Computed values

* Ti2Pt2C (space group P-3m1): DFT (r2SCAN) G 76 GPa, E 204 GPa
* Zr2Pb (space group Pnma): DFT (r2SCAN) atomic volume 23.1 Å3/atom